| compound | system | theory | remark | result |
|---|---|---|---|---|
| densified form of amorphous SiO2 | one HF molecule | PBE0-D3(BJ) on r2SCAN+rVV10 geometries | not checked against measurements; the glass is a bond-switching model; in some cells a lower path may be missing | barrier to permeation (highest point of the easiest path through the glass, relative to the free gas, median over 5 cells) 0.69 eV; barrier to diffusion (highest point of the easiest path through the glass, relative to the lowest site, median over 5 cells) 1.01 eV |
| amorphous phase of HfSiO4 | one He atom, at one cell's bottleneck, in a ring of 2 Hf, 4 Si and 6 O atoms, centred 1.93 Å from the nearest atom of the undisturbed glass, closest contact He to O 2.18 Å | r2SCAN on r2SCAN+rVV10 geometries | not checked against measurements; a learned potential made the glass | barrier to permeation (highest point of the easiest path through the glass, relative to the free gas) 0.55 eV; barrier to diffusion (highest point of the easiest path through the glass, relative to the lowest site) 0.53 eV |
| a-SiC:H with 42 at.% H (modeled as Si40C44H60) | one CO molecule | r2SCAN on r2SCAN+rVV10 geometries | not checked against measurements; the glass is a bond-switching model; for the intact gas, which may also react with the glass; in some cells a lower path may be missing | barrier to permeation (highest point of the easiest path through the glass, relative to the free gas, median over 5 cells) 2.00 eV; barrier to diffusion (highest point of the easiest path through the glass, relative to the lowest site, median over 5 cells) 1.62 eV |
| a-C:H with 36 at.% H (modeled as C96H54) | one NO molecule, at one cell's bottleneck, centred 1.7 Å from the nearest atom of the undisturbed glass, closest contact N to H 1.81 Å | rev-vdW-DF2 on r2SCAN+rVV10 geometries | not checked against measurements; the glass is a bond-switching model; the search can miss sites where the gas takes an electron or reacts | barrier to permeation (highest point of the easiest path through the glass, relative to the free gas) 0.83 eV; barrier to diffusion (highest point of the easiest path through the glass, relative to the lowest site) 1.29 eV |
| amorphous SiCN:H dielectric whose H atomic fraction is 39% (represented by Si36N22C28H54) | one HF molecule, at one cell's bottleneck, in a ring of 13 Si, 10 C and 3 N atoms, centred 2 Å from the nearest atom of the undisturbed glass, closest contact H to H 1.58 Å | PBE0-D3(BJ) on r2SCAN+rVV10 geometries | not checked against measurements; the glass is a bond-switching model; for the intact gas, which may also react with the glass | barrier to permeation (highest point of the easiest path through the glass, relative to the free gas) 0.06 eV; barrier to diffusion (highest point of the easiest path through the glass, relative to the lowest site) 0.73 eV |
| hydrogen-free a-SiOC containing 9 at.% carbon (Si42C10O64 cell) | one N2 molecule, at one cell's bottleneck, in a ring of 12 Si, 1 C and 11 O atoms, centred 2.82 Å from the nearest atom of the undisturbed glass, closest contact N to O 2.90 Å | PBE0-D3(BJ) on r2SCAN+rVV10 geometries | not checked against measurements; the glass is a bond-switching model; for the intact gas, which may also react with the glass; the top is approximate, as no saddle converged | barrier to permeation (highest point of the easiest path through the glass, relative to the free gas) -0.10 eV; barrier to diffusion (highest point of the easiest path through the glass, relative to the lowest site) 0.18 eV |
| amorphous phase of Nb2O5 | one Ne atom | PBE0-D3(BJ) on r2SCAN+rVV10 geometries | not checked against measurements; a learned potential made the glass; in some cells the top is approximate, as no saddle converged | barrier to permeation (highest point of the easiest path through the glass, relative to the free gas, median over 5 cells) 1.06 eV; barrier to diffusion (highest point of the easiest path through the glass, relative to the lowest site, median over 5 cells) 1.13 eV |
| BPSG dielectric containing three boron and two phosphorus atoms per 14 silicon atoms (represented by Si28B6P4O75) | one H2O molecule, at one cell's bottleneck, in a ring of 5 Si, 1 B, 1 P and 7 O atoms, centred 2.12 Å from the nearest atom of the undisturbed glass, closest contact H to O 1.91 Å | r2SCAN+rVV10 | not checked against measurements; the glass is a bond-switching model; a lower path may be missing | barrier to permeation (highest point of the easiest path through the glass, relative to the free gas) -0.01 eV; barrier to diffusion (highest point of the easiest path through the glass, relative to the lowest site) 0.69 eV; zero-point correction to the barrier to permeation 0.11 eV |
| amorphous AlN | one Kr atom, at one cell's bottleneck, centred 0.85 Å from the nearest atom of the undisturbed glass, closest contact Kr to N 2.60 Å | PBE0-D3(BJ) on r2SCAN+rVV10 geometries | not checked against measurements; a learned potential made the glass; bonds of the glass change; the gas only turns or shifts at the saddle; a lower path may be missing | barrier to permeation (highest point of the easiest path through the glass, relative to the free gas) 8.49 eV; barrier to diffusion (highest point of the easiest path through the glass, relative to the lowest site) 4.19 eV |
| amorphous Al2SiO5 | one H2O molecule, at one cell's bottleneck, in a ring of 3 Al, 4 Si and 7 O atoms, centred 1.45 Å from the nearest atom of the undisturbed glass, closest contact H to O 1.71 Å | r2SCAN on r2SCAN+rVV10 geometries | not checked against measurements; a learned potential made the glass; for the intact gas, which may also react with the glass | barrier to permeation (highest point of the easiest path through the glass, relative to the free gas) 1.29 eV; barrier to diffusion (highest point of the easiest path through the glass, relative to the lowest site) 2.09 eV |
| amorphous phase of Si4O5N2 | one H2O molecule, at one cell's bottleneck, in a ring of 9 Si, 2 N and 7 O atoms, centred 2.12 Å from the nearest atom of the undisturbed glass, closest contact O to Si 2.03 Å | rev-vdW-DF2 on r2SCAN+rVV10 geometries | not checked against measurements; a learned potential made the glass; for the intact gas, which may also react with the glass; a lower path may be missing; the top is approximate, as no saddle converged | barrier to permeation (highest point of the easiest path through the glass, relative to the free gas) 0.12 eV; barrier to diffusion (highest point of the easiest path through the glass, relative to the lowest site) 1.13 eV |
| Si30C10O55H30 supercell representing OSG (SiCOH) with 1 terminal methyl per 3 Si | one HF molecule, at one cell's bottleneck, centred 2.5 Å from the nearest atom of the undisturbed glass, closest contact H to O 2.26 Å | PBE0-D3(BJ) on r2SCAN+rVV10 geometries | not checked against measurements; the glass is a bond-switching model; a lower path may be missing | barrier to permeation (highest point of the easiest path through the glass, relative to the free gas) -0.20 eV; barrier to diffusion (highest point of the easiest path through the glass, relative to the lowest site) 0.30 eV |
| hydrogenated silicon nitride glass (SiN:H, H atomic fraction 20%) represented by Si44N62H26 | one HF molecule, at one cell's bottleneck, in a ring of 7 Si and 7 N atoms, centred 0.88 Å from the nearest atom of the undisturbed glass, closest contact H to H 1.09 Å | r2SCAN+rVV10 | not checked against measurements; the glass is a bond-switching model; for the intact gas, which may also react with the glass | barrier to permeation (highest point of the easiest path through the glass, relative to the free gas) 2.19 eV; barrier to diffusion (highest point of the easiest path through the glass, relative to the lowest site) 3.12 eV; zero-point correction to the barrier to permeation 0.04 eV |
| amorphous phase of GeS2 | one Ar atom, at one cell's bottleneck, centred 2.48 Å from the nearest atom of the undisturbed glass, closest contact Ar to S 3.02 Å | PBE0-D3(BJ) on r2SCAN+rVV10 geometries | not checked against measurements; a learned potential made the glass; the top is approximate, as no saddle converged | barrier to permeation (highest point of the easiest path through the glass, relative to the free gas) 0.67 eV; barrier to diffusion (highest point of the easiest path through the glass, relative to the lowest site) 0.80 eV |
| amorphous SiOCN containing 11 atomic percent hydrogen (modeled as Si40O40N18C10H14) | one Xe atom, at one cell's bottleneck, in a ring of 7 Si, 2 N and 5 O atoms, centred 1.79 Å from the nearest atom of the undisturbed glass, closest contact Xe to O 2.66 Å | r2SCAN on r2SCAN+rVV10 geometries | not checked against measurements; the glass is a bond-switching model | barrier to permeation (highest point of the easiest path through the glass, relative to the free gas) 5.15 eV; barrier to diffusion (highest point of the easiest path through the glass, relative to the lowest site) 5.26 eV |
| methyl-terminated OSG (SiCOH) with Me/Si = 1.0 (Si22C22O33H66 cell) | one HF molecule, at one cell's bottleneck, centred 1.89 Å from the nearest atom of the undisturbed glass, closest contact H to H 2.02 Å | rev-vdW-DF2 on r2SCAN+rVV10 geometries | not checked against measurements; the glass is a bond-switching model; a lower path may be missing; the top is approximate, as no saddle converged | barrier to permeation (highest point of the easiest path through the glass, relative to the free gas) -0.10 eV; barrier to diffusion (highest point of the easiest path through the glass, relative to the lowest site) 0.42 eV |
| amorphous SiCN:H dielectric whose H atomic fraction is 21% (represented by Si46N32C26H28) | one CO2 molecule, at one cell's bottleneck, in a ring of 10 Si, 6 C and 4 N atoms, centred 1.66 Å from the nearest atom of the undisturbed glass, closest contact O to H 2.18 Å | PBE0-D3(BJ) on r2SCAN+rVV10 geometries | not checked against measurements; the glass is a bond-switching model; for the intact gas, which may also react with the glass | barrier to permeation (highest point of the easiest path through the glass, relative to the free gas) 0.40 eV; barrier to diffusion (highest point of the easiest path through the glass, relative to the lowest site) 0.82 eV |
| porous organosilicate glass (SiCOH) with two methyl groups to three Si (modelled as Si27C18O45H54) | one He atom, at one cell's bottleneck, centred 2.95 Å from the nearest atom of the undisturbed glass, closest contact He to H 2.98 Å | r2SCAN+rVV10 | not checked against measurements; the glass is a bond-switching model; the top is approximate, as no saddle converged | barrier to permeation (highest point of the easiest path through the glass, relative to the free gas) -0.01 eV; barrier to diffusion (highest point of the easiest path through the glass, relative to the lowest site) 0.02 eV; zero-point correction to the barrier to permeation 0.01 eV |
| amorphous phase of TiO2 | one Ar atom, at one cell's bottleneck, in a ring of 5 Ti and 5 O atoms, centred 1.36 Å from the nearest atom of the undisturbed glass, closest contact Ar to O 2.40 Å | rev-vdW-DF2 on r2SCAN+rVV10 geometries | not checked against measurements; a learned potential made the glass | barrier to permeation (highest point of the easiest path through the glass, relative to the free gas) 3.94 eV; barrier to diffusion (highest point of the easiest path through the glass, relative to the lowest site) 2.67 eV |
| amorphous SiBCN containing 8 atomic percent hydrogen (modeled as Si28B24N54C8H10) | one triplet O2 molecule | r2SCAN on r2SCAN+rVV10 geometries | not checked against measurements; the glass is a bond-switching model; the search can miss sites where the gas takes an electron or reacts; for the intact gas, which may also react with the glass; may be too low, as a cell with no path isn't counted; in some cells another electronic state may be lower, or the gas reacts beyond the saddle, or counted from a lower form of the glass, or the gas is partly an ion, which semilocal DFT favours, or some of the gas's spin passes to the glass | barrier to permeation (highest point of the easiest path through the glass, relative to the free gas, median over 4 cells) 1.31 eV |
| amorphous phase of HfO2 | one Ar atom, at one cell's bottleneck, in a ring of 5 Hf and 5 O atoms, centred 1.59 Å from the nearest atom of the undisturbed glass, closest contact Ar to O 2.48 Å | PBE0-D3(BJ) on r2SCAN+rVV10 geometries | not checked against measurements; a learned potential made the glass; bonds of the glass change; a lower path may be missing | barrier to permeation (highest point of the easiest path through the glass, relative to the free gas) 5.35 eV; barrier to diffusion (highest point of the easiest path through the glass, relative to the lowest site) 3.26 eV |
| amorphous BN with sp² bonding | one Ar atom, at one cell's bottleneck, in a ring of 9 B and 9 N atoms, centred 2.13 Å from the nearest atom of the undisturbed glass, closest contact Ar to N 2.53 Å | PBE0-D3(BJ) on r2SCAN+rVV10 geometries | not checked against measurements; the glass is a bond-switching model; bonds of the glass change | barrier to permeation (highest point of the easiest path through the glass, relative to the free gas) 1.49 eV |
| amorphous SiO2 with one OH group to six Si (modelled as Si36O75H6) | one Kr atom, at one cell's bottleneck, in a ring of 12 Si and 12 O atoms, centred 2.28 Å from the nearest atom of the undisturbed glass, closest contact Kr to O 2.83 Å | r2SCAN+rVV10 | not checked against measurements; the glass is a bond-switching model | barrier to permeation (highest point of the easiest path through the glass, relative to the free gas) 0.63 eV; barrier to diffusion (highest point of the easiest path through the glass, relative to the lowest site) 1.00 eV; zero-point correction to the barrier to permeation 0.02 eV |
| amorphous Ga2O3 | one H2O molecule, at one cell's bottleneck, centred 1.86 Å from the nearest atom of the undisturbed glass, closest contact H to O 1.37 Å | PBE0-D3(BJ) on r2SCAN+rVV10 geometries | not checked against measurements; a learned potential made the glass; for the intact gas, which may also react with the glass; the gas reacts beyond the saddle; one of the path's saddles is unconfirmed, so the barrier may be too low | barrier to permeation (highest point of the easiest path through the glass, relative to the free gas) 2.23 eV |